Computed values

HISS gives one C atom replacing O in the vicinity of the bixbyite-type In2O3(001)/amorphous Al2O3 interface (at a depth of 0.4 Å in amorphous Al2O3 from interface 1) (remark: one site in one model; shallow levels aren't counted; the defect moves or rebonds away from this site; includes a wider rearrangement of the stack) a stable charge with the Fermi level at the VBM of bixbyite In2O3 of 6 e and a stable charge with the Fermi level at the CBM of bixbyite In2O3 of -2 e.